* α-cristobalite SiO2(101) with single silanols (one OH per surface Si) at 4.9 per nm², reaction O-H* + Mn(MeCp)(CO)3 → O-Mn(CO)3* + MeCpH (first ligand exchange), 1.63 nm² simulation cell: r2SCAN+rVV10 (remark: not checked against measurements) adsorption energy before reaction (negative if bound) -0.81 eV, reaction energy (from the separated reactants to the separated products) 1.74 eV, reaction energy (from the separated reactants to the adsorbed products, before desorption) 0.93 eV, desorption energy of the gaseous product 0.81 eV
* otherwise hydrogen-terminated Ge(001) 2x1 surface, reaction AsCl3(g) → AsCl2* + Cl* (dissociative adsorption) at the two atoms of one dimer (bare Ge and bare Ge), 2.56 nm² simulation cell: HSE06-D3(BJ)//r2SCAN+rVV10 with a ωB97M-V cluster correction (remark: not checked against measurements) adsorption energy before reaction (negative if bound) -0.61 eV, reaction energy (from the separated reactants to the product) -2.68 eV
* H:Si(100)-2×1 with both atoms of every dimer singly terminated, reaction Si-H* + Al(OMe)3 → Si-Al(OMe)2* + MeOH (ligand exchange on a hydrogen-ended surface), computational cell spanning 1.18 nm^2: RPBE//r2SCAN+rVV10 (remark: not checked against measurements) adsorption energy before reaction (negative if bound) 0.34 eV, reaction energy (from the separated reactants to the separated products) 0.86 eV, reaction energy (from the separated reactants to the adsorbed products, before desorption) 0.42 eV, desorption energy of the gaseous product 0.44 eV